Density: theory against experiment

Fe3Al2Si3O12 (Ia-3d)
- calculated, r2SCAN+U: 4.31 g/cm³
- calculated, HSE06: 4.32 g/cm³
- calculated, r²SCAN: 4.33 g/cm³
- experiment: 4.32 g/cm³ (garnet (almandine), pure synthetic)

B4Si (R-3m)
- calculated, r²SCAN: 2.548 g/cm³
- calculated, LDA: 2.669 g/cm³
- experiment: 2400 kg/m³, or 2.4 g/cm³
- experiment: 2.44 g/cm³ (boron-carbide type, 300 K, pycnometric)
- experiment: 2.46 g/cm³ (hexagonal, theoretical density)

α″-Cd3As2 (P42/nmc)
- calculated, r2SCAN+rVV10: 6.33 g/cm³
- experiment: 6.25 g/cm³ (D5_9)

c-ZrO2
- calculated, LDA: 6.417 g/cm³
- calculated, r²SCAN: 6.209 g/cm³
- calculated, PBE: 6.11 g/cm³
- experiment: 6.09 g/cm³ (cubic, approximate)